DFT results

* Sc4CoZn3 (space group P4/mmm, tetragonal), (104) face: r2SCAN surface energy γ 1.48 J/m2
* cubic sodium tungstate: r2SCAN lattice thermal conductivity along the most conductive direction at 300 K (BTE, r2SCAN) 2.43 W/(m·K)